P-doped Σ19 (116)[1-10] symmetric tilt grain boundary of bcc Mo, 1.63 solute atoms per nm² by GGA-PBEsol (remark: the same calculation in r2SCAN missed its lab check) => impurity segregation energy at its preferred segregation site, relative to its preferred site in bulk molybdenum (negative if bound) -2.38 eV